{"compound": "bare β-Si3N4(0001)", "system": "band of the N-C stretch of CH2 bonded to C and N (mixed with the N-C stretch of CH3 bonded to N; skeletal bend at Si bonded to four N; the highest in wavenumber of 3 such; one mode per cell) at the reacting site after the step Hf(NEtMe)4 → Hf(NEtMe)3* + NEtMe*, 1.5 nm² cell", "method": "rev-vdW-DF2", "remark": "the product may have lower forms", "average interatomic distance in the bonds that stretch [angstrom]": 1.454}